Simulation summary

PdIn [Pm-3m], Au substituting for Pd, 1 in 16 / r²SCAN / DOS near E_F (about ±0.4 eV) 0.319 states/eV per atom
tantalum niobium silicide TaNb2Si2 [P4/mbm], neutral Ta vacancy, 30-site supercell, all Δμ = 0 relative to the elemental phases / r²SCAN / ΔE_f 2.20 eV
scandium manganese aluminum silicide Sc3MnAl3Si2 [P-62m], (10-10) slab, slab thickness = 11.4 Å / r²SCAN (remark: not the ground state) / mean nearest-neighbour distance 2.621 Å / z_max − z_min of the slab's atomic positions 10.26 Å / separation of the closest pair of atoms 2.538 Å
francium potassium yttrium bromide Fr2KYBr6 [Fm-3m], (110) slab, slab thickness = 16.5 Å / r²SCAN / CBM depth below vacuum 1.86 eV
ordered Zr0.2Ti0.8Fe [P4/mmm] / HSE06 (remark: doubtful: it includes the strain energy of another functional's geometry) / formation energy from the elements 0.06 eV/atom
ordered In0.5Al0.5Se [P-1] / HSE12s / m_e* 0.26 m_e
inverse Heusler Fe2CoSi [F-43m], neutral Si vacancy, 32-atom cell, from the pure elements / r²SCAN / ΔE_f 3.60 eV
cobalt silicide Co2Si3 [P-3m1], (0001) slab, slab thickness = 9.3 Å / LDA (remark: doubtful: a missing or small moment may come from starting with too little spin, or none) / DOS near E_F (about ±0.2 eV) 0.695 states/eV per atom
calcium gold antimonide CaAuSb, (10-10)-cut slab, ≈8-Å-thick layer / WC / ionization potential (IP) 4.33 eV
intermetallic MnFe5Pd3Ni3 [Cm], neutral Mn-on-Ni antisite defect (site 2 of 3), 36-site supercell, all Δμ = 0 relative to the elemental phases / PBEsol (remark: doubtful: the run may have ended in a false, metastable or unconverged electronic or spin state) / ΔE_f 1.10 eV
barium calcium tin telluride Ba2CaSnTe4 [P2/m] / MACE-MPA-0 (machine-learned potential) / volume per atom 38.3 A^3/atom
potassium aluminum sulfide KAlS2 [C2/c] / HSE06 / volume per atom 27.6 A^3/atom